Calculated properties

Calculations on a Zn atom (bonded to 4 O; 2.82 Å from the defect) at an O vacancy (charge +2; the missing O was bonded to 2 Ga and 1 Zn; nearest metals Ga at 1.9 Å, Ga at 2.0 Å, Zn at 2.7 Å, Zn at 2.8 Å and Zn at 3.2 Å) in amorphous phase of InGaZnO4 (3 K/ps quench) with HSE06 on r²SCAN geometries (remark: such values missed their lab check; a learned potential made the glass) yield an electric quadrupole interaction constant C_Q(⁶⁷Zn) of 30.1 MHz.